| crystal | system | method | remark | dissociation energy (T = 0 K) [eV] |
|---|---|---|---|---|
| dissociation of gas-phase TaHCl2⁺ into TaCl2⁺ and H | - | ωB97M-V//ωB97X-D3(BJ) | not checked against measurements | 3.04 |
| gas-phase dissociation Si(OMe)2(OiPr)⁺ → Si(OMe)(OiPr) + OCH3⁺ (rearranged) | - | ωB97M-V//ωB97X-D3(BJ) | not checked against measurements | 4.00 |
| gas-phase dissociation Sn(OH)(dmamp)⁻ (rearranged) → Sn(OH) + dmamp⁻ | dmamp: 1-dimethylamino-2-methyl-2-propoxo | ωB97M-V//ωB97X-D3(BJ) | not checked against measurements | 2.29 |
| gas-phase fragmentation of the TaF(OH)⁻ anion to TaF⁻ and neutral OH | - | ωB97M-V//ωB97X-D3(BJ) | not checked against measurements; a ground state's spin is unsure | 5.89 |